Simulation summary

crystal & symmetry & case & method & remark & result \\
\hline
Ta2WAl & P4/mmm, #123 & - & HSE06 & - & volume 16.8 Å³/atom \\
Ti2Ru(001) surface & Cmcm, #63 & 11.0 Å film & r2SCAN & - & work function 4.52 eV \\
Hf3NiGe2 & Pnma, #62 & - & r2SCAN & - & formation energy -0.70 eV/atom \\
Ti5Co4Al & P4/mmm & (110) surface, 6.1 Å film & PBEsol & - & density of states within about 0.2 eV of the Fermi level 0.763 states/eV per atom; largest spin moment on one atom 0.000 μB \\
Cu3SbTeSe3 & Cm, #8 & - & PBEsol & - & formation energy -0.12 eV/atom \\
CaMnNiP2 & I-4m2 & (100) surface, 5.7 Å film & r2SCAN & doubtful & surface energy 1.26 J/m2 \\
NbFe2Pd9 & P4/mmm, #123 & neutral B at an interstitial site, 48-atom cell, from the pure elements & PBEsol & not the ground state & formation energy 0.01 eV \\
ordered InSe0.75S0.25 & - & neutral Se vacancy defect (site 3 of 6) in a sheet, 32-atom cell & r2SCAN & - & height between the outermost atoms 5.613 Å; mean outward shift of the defect site's first shell of neighbours -0.267 Å; largest shift of a host atom 0.443 Å \\
Co4Ni & Immm & (001) surface, 12.2 Å film & SevenNet-0 (machine-learned potential) & - & surface energy 2.17 J/m2 \\
Ni4AgAl5(110) surface & P4/mmm, #123 & 4.1 Å film & r2SCAN & doubtful & density of states within about 0.2 eV of the Fermi level 0.513 states/eV per atom \\
TiHfZrTaSe8 & Cm & - & r2SCAN+D3(BJ) & - & density of states within about 0.4 eV of the Fermi level 0.342 states/eV per atom; energy of mixing from TiHf2TaSe8 and TiZr2TaSe8 in the C2/m structure -0.249 meV/atom \\
BaMg2AgSi(100) surface & I4mm, #107 & 6.8 Å film & r2SCAN & - & mean distance to the nearest neighbour 2.822 Å; distance between the film's outermost nuclei 4.655 Å; shortest distance between two atoms 2.604 Å \\
ordered InAs0.75Sb0.25 & Pmm2, #25 & neutral F at an interstitial site, 32-atom cell, from the pure elements & PBEsol & - & formation energy -2.47 eV \\
SnSi5C3Ge3 & Pmm2, #25 & neutral C vacancy defect (site 3 of 3), 48-atom cell & LDA & - & density of states within about 0.4 eV of the Fermi level 0.165 states/eV per atom \\
Pt4Ni4Ga & - & (100) film, about 8 Å thick (on the ordered crystal's own axes), with Au for the outermost Ni & PBEsol & - & mean distance to the nearest neighbour 2.567 Å; height between the outermost atoms 7.089 Å; distance from a replaced site to the nearest atom of the rest of the film 2.621 Å \\
Ta3RuSe8 & Cm, #8 & substitutional I on the Se site (site 2 of 4), 1 in 16 & r2SCAN+rVV10 & - & substitution energy 0.10 eV \\
Sr3Ca2Al5Sn & P-6m2, #187 & neutral H at an interstitial site, 33-atom cell & LAK & - & density of states within about 0.4 eV of the Fermi level 0.402 states/eV per atom \\
Ba2ZnNSb & P21/m & - & SCAN & - & calculated band gap 0.56 eV \\
WTi2SiC4 & P3m1 & (11-20) surface, 8.1 Å film & LDA & doubtful: it includes the strain energy of another functional's geometry & surface energy 2.28 J/m2 \\
Ta2MoS5Se & Cm, #8 & - & r2SCAN+D3(BJ) & - & mean distance from Ta to its 6 nearest neighbours 2.474 Å \\
AgAuCuSn & - & slab cut parallel to the (010) plane, about 9 Å thick (on the ordered crystal's own axes), with Pd for the outermost Ag & PBEsol & - & mean distance to the nearest neighbour 2.699 Å; height between the outermost atoms 7.099 Å; distance from a replaced site to the nearest atom of the rest of the film 2.653 Å \\
CaTiF6 & Fm-3m, #225 & - & PBEsol & - & formation energy -3.67 eV/atom \\
ordered AlAs0.6Sb0.4(11-20) surface & R3m, #160 & 8.3 Å film & HISS+SOC & - & electron affinity 4.03 eV \\
SrPd2As2P2 & Immm, #71 & - & r2SCAN & doubtful: the cell and its end members may not have kept one structure & energy of mixing from SrPd2P4 and SrPd2As4 in the I4/mmm structure 27.47 meV/atom \\
Hf2IrPd & - & slab cut parallel to the (001) plane, about 9 Å thick (on the ordered crystal's own axes), with Ni for the outermost Ir & PBEsol & - & calculated band gap 0.00 eV \\
InAlN2 & Cm & neutral In vacancy (site 2 of 3), 32-atom cell & r2SCAN+D4 & - & net spin moment of the cell 3 μB; largest spin moment on one atom 0.641 μB \\
HMnCl3 & P-1, #2 & - & SOGGA & not the ground state & net magnetic moment 1.00 μB/atom \\
BaIrS2 & Cmcm, #63 & - & mBEEF & doubtful: it includes the strain energy of another functional's geometry & formation energy -1.16 eV/atom \\
Hf2TiS3Se3 & R3 & - & rev-vdW-DF2 & - & median energy of the optical transitions 1.876 eV \\
Au6GeBi2(0001) surface & P-3m1, #164 & 12.3 Å film & r2SCAN & - & work function 4.53 eV \\
ZrV4Ru5(110) surface & P4/mmm, #123 & 6.3 Å film & MACE-MPA-0 (machine-learned potential) & - & surface energy 2.09 J/m2 \\
Ta3V3Rh2 & R32 & - & HSE06 & doubtful: it includes the strain energy of another functional's geometry & formation energy -0.42 eV/atom \\